GaInN2 (P3m1), -4.5% strain applied along the [1-100] axis by r2SCAN → lowest zone-center optical phonon frequency (negative if imaginary) 103.3 1/cm
Sb2Se2Te (R-3m) by PBE+D3(BJ) → lowest zone-center optical phonon frequency (negative if imaginary) 58.12 1/cm
MgO4Zn3 (P3m1), (0001)-plane biaxial strain: +1%, cell clamped out of plane by PBE → lowest zone-center optical phonon frequency (negative if imaginary) 72.64 1/cm
C2SiZr (P63mc) by PBEsol → lowest zone-center optical phonon frequency (negative if imaginary) 42.08 1/cm
MoP (P-6m2) by SevenNet-0 (machine-learned potential) → lowest zone-center optical phonon frequency (negative if imaginary) 261.9 1/cm
SiGe (Pmma), +3% biaxial strain in the (010) plane, other dimensions held by MACE-MPA-0 (machine-learned potential) → lowest zone-center optical phonon frequency (negative if imaginary) 108.2 1/cm
N2SiZn (R-3m) by optB88-vdW → lowest zone-center optical phonon frequency (negative if imaginary) 93.79 1/cm
hexagonal GaInO3 (P63/mmc) by PBEsol → lowest zone-center optical phonon frequency (negative if imaginary) 82.21 1/cm, average ε_∞ 4.548, orientationally averaged refractive index in the long-wavelength limit 2.132
Al3P2As (P3m1) by PET-OMat-S (machine-learned potential) → lowest zone-center optical phonon frequency (negative if imaginary) 75.32 1/cm
epsilon-FeSi (P213) by SevenNet-0 (machine-learned potential) → lowest zone-center optical phonon frequency (negative if imaginary) 112.6 1/cm
AgBiNa2Sb2 (P-4m2) by PET-MAD-S 1.6 (machine-learned potential) (remark: doubtful: it relaxed to a cell whose proportions differ from the given one's by over 8%) → lowest zone-center optical phonon frequency (negative if imaginary) 42.98 1/cm
2H-Ag, +0.5% strain applied along the [0001] axis by LDA → lowest zone-center optical phonon frequency (negative if imaginary) 73.18 1/cm
rutile-type O2Zr, (001)-plane biaxial strain: +3.6%, cell clamped out of plane by rigid-ion Morse (force field) → lowest zone-center optical phonon frequency (negative if imaginary) 197.8 1/cm
CaNb2O6Sr (I-42m) by SevenNet-0 (machine-learned potential) → lowest zone-center optical phonon frequency (negative if imaginary) -80.98 1/cm
S2W (P63/mmc), +3% (0001) biaxial strain by PBE+D3(BJ) → lowest zone-center optical phonon frequency (negative if imaginary) 27.25 1/cm, average ε_∞ 12.05; vs observed: unstrained S2W (3R, R3m): electronic permittivity 6.8 (along c, 77 K, derived from reflectance at 0.83 um, liquid-nitrogen temperature)
InLiO2 (R-3m) by PBEsol → lowest zone-center optical phonon frequency (negative if imaginary) 113.4 1/cm, average ε_∞ 4.153, orientationally averaged refractive index in the long-wavelength limit 2.038, birefringence (n_e − n_o) -0.180